Simulation summary

- amorphous multicomponent oxide with In, Ga and Zn cations in a mole ratio of 3:2:1, O atom (bonded to 2 In and 1 Ga; 3.22 Å from the defect) at an O vacancy (charge 0; the missing O was bonded to 3 In; nearest metals In at 1.9 Å, In at 1.9 Å, In at 2.5 Å, In at 3.0 Å and Ga at 3.4 Å): r²SCAN (remark: such values missed their lab check; a learned potential made the glass) nuclear quadrupole coupling constant C_Q of ¹⁷O -4.18 MHz, quadrupolar asymmetry 0.73
- amorphous In-Ga-O with In:Ga = 2:1, O atom (bonded to 3 In at 2.03 to 2.09 Å), non-defective cell, melt-quench realization 5: r2SCAN with semicore states (remark: such values missed their lab check; a learned potential made the glass) nuclear quadrupole coupling constant C_Q of ¹⁷O 5.60 MHz
- amorphous In-Ga-Zn oxide (In:Ga:Zn = 1:1:2), O atom (bonded to 1 In and 2 Zn; 3.04 Å from the defect) at an O vacancy holding two H (charge 0; as two H on metals; the missing O was bonded to 1 In, 1 Ga and 2 Zn; nearest metals In at 2.1 Å, Zn at 2.1 Å, Zn at 2.1 Å, Ga at 2.5 Å and Zn at 3.4 Å): LAK on r2SCAN geometries (remark: such values missed their lab check; a learned potential made the glass) nuclear quadrupole coupling constant C_Q of ¹⁷O 3.81 MHz
- amorphous Ga-Zn-O with Ga:Zn = 1:2, O atom (bonded to 1 Ga and 3 Zn; 1.85 Å from the defect) at interstitial H (charge +1; as a hydroxyl; nearest metals Ga at 2.4 Å, Zn at 2.5 Å, Zn at 2.5 Å, Zn at 2.7 Å and Zn at 2.7 Å): LAK on r2SCAN geometries (remark: such values missed their lab check; a learned potential made the glass; includes a lasting rearrangement of the glass; the sign means little, as η is near 1) nuclear quadrupole coupling constant C_Q of ¹⁷O -2.91 MHz
- amorphous multicomponent oxide with In, Ga and Zn cations in a mole ratio of 1:1:4, O atom (bonded to 1 In and 3 Zn; to 2 In and 2 Zn without the defect; 3.55 Å from the defect) at interstitial H (charge -1; as a hydroxyl; nearest metals Ga at 2.4 Å, Ga at 2.6 Å, Ga at 2.6 Å, Zn at 2.7 Å and Zn at 2.8 Å): LAK on r2SCAN geometries (remark: such values missed their lab check; a learned potential made the glass; it may ionize in a larger cell; metals trap two of the electrons, and in HSE06 such forms are almost never as stable as charge +1; includes a lasting rearrangement of the glass) nuclear quadrupole coupling constant C_Q of ¹⁷O -2.14 MHz
- amorphous Ga-Zn-O with Ga:Zn = 1:1, O atom (bonded to 2 Ga and 1 Zn; 2.84 Å from the defect) at interstitial H (charge -1; as a hydroxyl; nearest metals Zn at 2.2 Å, Zn at 2.4 Å, Ga at 2.5 Å, Ga at 3.0 Å and Ga at 3.0 Å): LAK on r2SCAN geometries (remark: such values missed their lab check; a learned potential made the glass; metals trap two of the electrons; includes a lasting rearrangement of the glass) nuclear quadrupole coupling constant C_Q of ¹⁷O 5.24 MHz
- amorphous multicomponent oxide with In, Ga and Zn cations in a mole ratio of 5:1:3, O atom (bonded to 3 In and 1 Ga; 3.00 Å from the defect) at an O vacancy holding two H (charge 0; as two H on metals; the missing O was bonded to 2 In and 2 Zn; nearest metals In at 2.1 Å, Zn at 2.3 Å, In at 2.4 Å, Zn at 2.6 Å and Zn at 3.7 Å): HSE06 on r2SCAN geometries (remark: such values missed their lab check; a learned potential made the glass; the sign means little, as η is near 1) nuclear quadrupole coupling constant C_Q of ¹⁷O -2.21 MHz
- glassy Ga2O3, O atom (bonded to 3 Ga; 3.90 Å from the defect) at interstitial H (charge -1; as a hydroxyl; nearest metals Ga at 2.3 Å, Ga at 2.5 Å, Ga at 2.7 Å, Ga at 2.8 Å and Ga at 3.0 Å): r²SCAN (remark: such values missed their lab check; a learned potential made the glass; metals trap two of the electrons; includes a lasting rearrangement of the glass) nuclear quadrupole coupling constant C_Q of ¹⁷O 5.64 MHz, quadrupolar asymmetry 0.32